Calculated properties

AlInPSb (P222_1, no. 17) by PBEsol+D3(BJ)+SOC -> bulk modulus K 64 GPa
Pt2AgAu5 (I4/mmm) by r2SCAN -> a-axis lattice constant 5.788 angstrom, lattice parameter c 8.051 angstrom, mass density 18.26 g/cm^3, mean nearest-neighbor separation 2.870 angstrom, shortest bond length from Ag to its first coordination sphere 2.870 angstrom, maximum first-shell Ag–neighbour separation r_max 2.894 angstrom
CrWTiC3 (P3m1, no. 156), constrained to the TiWTaC3 lattice by r2SCAN -> mean density of states in a window of roughly ±0.2 eV centred on E_F 0.285 states/eV per atom, spin polarization near the Fermi level 21.77 %, largest on-site spin moment 2.388 μB
AlBP2 (Pmn2_1, no. 31) by MVS -> computed smallest valence-to-conduction band gap at the same k-point 1.060 eV
aluminium diboride (P6/mmm, no. 191) by SOGGA -> minimum optical phonon frequency ω_min at the Γ point (imaginary modes negative) 314.3 cm⁻¹
V2Cs2Br5Cl (Amm2, no. 38) by r2SCAN (remark: not the ground state) -> formation energy from the elements -1.79 eV/atom
BaTeSe2 (P4mm, no. 99), +1% isotropic strain within the (001) plane by PET-OMAD-S (machine-learned potential) -> atomic volume 30.6 Å³ per atom
4H-germanium (P6_3/mmc, no. 194), +2.4% isotropic strain within the (11-20) plane by PET-MAD-S 1.6 (machine-learned potential) (remark: without LO-TO splitting) -> ω_max(Γ) 277 cm⁻¹ [expt.: unstrained Ge (diamond, Fd-3m): highest zone-centre phonon 300.7 cm⁻¹ (single crystal, 298 K, Raman scattering)]